DFT results

r²SCAN gives the 193Ir Mössbauer spectrum of titanium iridium aluminum nitride Ti₃IrAl₂N (Fd3̄m) an isomer shift against Ir metal (Ir) of 1.23 mm/s.

r2SCAN+rVV10 predicts that the 193Ir Mössbauer spectrum of strontium iron iridium silicide Sr₄Fe₃IrSi₄ (Pm) has an isomer shift against Ir metal (Ir) of 0.50 mm/s.